DFT results

At the r²SCAN+rVV10 level, C20H17GeN [P-1] shows a nearest neighbours (H–C) of 1.08 Å, a nearest neighbours (N–C) of 1.16 Å, a nearest neighbours (C–C) of 1.39 Å and a nearest neighbours (Ge–C) of 1.93 Å.
According to DFT (r2SCAN), VFe2Rh5 [Pbam] has a nearest neighbours (V–Rh) of 2.43 Å and a nearest neighbours (Fe–Rh) of 2.54 Å.
At the r²SCAN+rVV10 level, C₉H₁₃N₄NdO₉ [P1̄, #2] shows a nearest neighbours (Nd–O) of 2.37 Å.
At the r²SCAN+rVV10 level, Na3Ce3PaS8 [R-3m] shows a nearest neighbours (Pa–S) of 2.74 Å, a nearest neighbours (Ce–S) of 2.85 Å and a nearest neighbours (Na–S) of 2.94 Å.